Simulation summary

Task: estimate the rigid-ion Morse (force field) result for Mg$_4$GeSiO$_8$ (space group P3m1, trigonal).
Answer: frequency of the lowest Γ-point optical mode (negative values denote imaginary frequencies) 86.62 cm-1